Computed values

At the vdW-DF2 level, cotunnite-type EuCl2 shows a magnetization M of 2.33 μB/atom.
According to HSE06 hybrid DFT, the (100) Zn2GaPN4 surface in I-4 (8.9 Å slab) has a calculated band gap E_g of 1.81 eV.
At the r²SCAN+rVV10 level, the (010) surface of In3Al2NP4 in Cm (7.8 Å film) shows an E_vac − E_CBM of 3.92 eV.
According to GGA-PBEsol, Li2AgAsSe3S in Cm has a K_0 of 34 GPa.
According to GGA-PBEsol, the (100) MgLaRhSi2 surface in I-4m2 (4.1 Å slab) has a density of electronic states g(E) within roughly 0.2 eV on either side of the Fermi level of 0.675 states/eV per atom.
At the PET-OMat-S (machine-learned potential) level, a neutral Se interstitial in Cr4GeSe8 in F-43m (26-atom cell, μ_i = μ_i(pure element)) shows an energy of formation of 1.49 eV.
At the GGA-PBEsol level, CaLaPTe in R3m shows a K_0 of 55 GPa.
At the r²SCAN+SOC level, the (001) WPd12 surface in Im-3 (11.0 Å slab) shows a density of electronic states g(E) within roughly 0.2 eV on either side of the Fermi level of 0.942 states/eV per atom.
At the r2SCAN meta-GGA level, a neutral Ga antisite on the As site (site 5 of 6) in Ga3Al2BAs6 in P3m1 (48-atom cell, μ_i = μ_i(pure element)) (remark: doubtful) shows an energy of formation of 1.88 eV.
According to r²SCAN+SOC, Ta2NbV3N6 in P-6 has a density of electronic states g(E) within roughly 0.4 eV on either side of the Fermi level of 0.243 states/eV per atom.
At the OFR2 level, a neutral Al vacancy in BaAl2Si2 in I4/mmm (25-atom cell) shows a density of electronic states g(E) within roughly 0.4 eV on either side of the Fermi level of 0.363 states/eV per atom.
At the SOGGA11 level, Cs5AuAs2 in R-3m shows a G_Hill of 1.51 GPa, an E_Hill of 4.25 GPa, a C11 of 11.07 GPa, a C12 of 9.66 GPa, a C13 of 5.39 GPa and a C33 of 9.10 GPa.
At the GGA-PBEsol level, a neutral Ti vacancy (site 2 of 3) in Ti5TaC5 in P-1 (33-atom cell) shows a density of electronic states g(E) within roughly 0.4 eV on either side of the Fermi level of 0.387 states/eV per atom.
At the GGA-PBEsol level, Ge replacing Ga in ScIrGa in Pnma (1 of 8 replaced) shows a density of electronic states g(E) within roughly 0.4 eV on either side of the Fermi level of 0.513 states/eV per atom.
At the r2SCAN meta-GGA level, the (110) ordered InP0.5As0.5 surface in P4/mmm (11.1 Å slab) shows an average nearest-neighbor distance ⟨d_NN⟩ of 2.734 angstrom, a z_max − z_min of the slab's atomic positions of 8.751 angstrom and a minimum interatomic distance of 2.669 angstrom.
According to r2SCAN meta-GGA, the (11-20) MgBeSe2 surface in P3m1 (11.6 Å slab) has an average nearest-neighbor distance ⟨d_NN⟩ of 2.291 angstrom, a z_max − z_min of the slab's atomic positions of 10.51 angstrom and a minimum interatomic distance of 2.154 angstrom.
According to r2SCAN meta-GGA, a neutral Mn vacancy in MnB2GeO6 in R-3 (calculated in a cell of 40 atoms) has a total spin magnetic moment of the cell of 13 μB and a maximum local spin moment of 3.926 μB.
According to DFT-LDA, the (100) Cs2ZnSnTe4 surface in I-42m (4.5 Å slab) has a calculated band gap E_g of 1.42 eV.
At the GGA-PBEsol level, ordered Mg0.5Cd0.5Se0.5Te0.5 in R3m shows a mean atomic volume of 30.2 A^3/atom.
According to GGA-PBEsol, the (010) Ag2Cu2TeO6 surface in C2/m (8.8 Å slab) (remark: not the ground state) has a density of electronic states g(E) within roughly 0.2 eV on either side of the Fermi level of 0.391 states/eV per atom, a spin polarisation of the electronic states near the Fermi level of -45.16 % and a maximum local spin moment of 0.588 μB.
At the DFT-LDA level, the (001) surface of GeSi2 in I41/amd (12.4 Å film, hydrogen-capped) shows a VBM depth below vacuum of 4.92 eV.
At the SevenNet-l3i5+D3(BJ) (machine-learned potential) level, TaRhCuGa in F-43m (remark: doubtful: the cell is unstable against strain in DFT) shows a C11 of 204.2 GPa, a C12 of 232.5 GPa and a C44 of 64.21 GPa.
At the HSE06 hybrid DFT level, Bi substituting for Cd in CdHg2ZnS4 in P3m1 (1 in 4) (remark: doubtful: it includes the strain energy of another functional's geometry) shows a substitution energy E_sub of 2.67 eV.
At the r2SCAN meta-GGA level, Mn replacing Co in CuCoGaO4 in Imma (1 of 4 replaced) (remark: not the ground state; doubtful) shows a density of electronic states g(E) within roughly 0.4 eV on either side of the Fermi level of 0.300 states/eV per atom, a spin polarisation of the electronic states near the Fermi level of -32.54 %, a total spin magnetic moment of the cell of 14.07 μB and a maximum local spin moment of 3.813 μB.
At the r2SCAN meta-GGA level, Bi replacing Se in FrLiHgSe2 in I-4m2 (1 of 10 replaced) shows a substitution energy E_sub of 2.18 eV.
At the r²SCAN+rVV10 level, a (001)-oriented surface of ferropseudobrookite (FeTi2O5) (20.0 Å slab) shows a magnetization M of 0.50 μB/atom.
According to optPBE-vdW, the neutral H interstitial in Sc2IrPt in Cmmm (32-atom cell, μ_i = μ_i(pure element)) (remark: doubtful: it includes the strain energy of another functional's geometry) has an energy of formation of 0.23 eV.
At the HSE06 hybrid DFT level, Be replacing Si in akimotoite (MgSiO3) (1 of 14 replaced) shows a calculated largest eigenvalue gap in the neighborhood of the Fermi level of 5.798 eV, a calculated gap between the highest occupied and lowest unoccupied levels of 1.197 eV, a total spin magnetic moment of the cell of 2 μB and a maximum local spin moment of 0.525 μB. When undoped MgSiO3 (enstatite, Pbca) is measured, the band gap is 8.8 eV (300 K, normal-incidence specular reflectance).
At the GGA-PBEsol level, As replacing N in MgCN2 in R-3m (1 of 32 replaced) shows a calculated largest eigenvalue gap in the neighborhood of the Fermi level of 2.927 eV and a calculated gap between the highest occupied and lowest unoccupied levels of 2.927 eV.
According to TASK, BaGeN2 in I-42d has an energy at which optical absorption first reaches 10 per micrometre of 4.411 eV, a reflectance at 589 nm of 15.65 %, an index of refraction at 589 nm of 2.309, an extinction coefficient at 589 nm of 0.000, an index of refraction at 193 nm of 2.530 and an extinction coefficient at 193 nm of 1.202.
According to r2SCAN meta-GGA, the (100) LaPtGa2Al surface in Imm2 (17.0 Å slab) has a calculated band gap E_g of 0.00 eV.
According to r²SCAN+SOC, a neutral Te antisite on the In site (site 1 of 2) in La2YIn3Te6 in C2/m (36-atom cell, μ_i = μ_i(pure element)) (remark: doubtful: it includes the strain energy of another functional's geometry) has an energy of formation of 1.08 eV.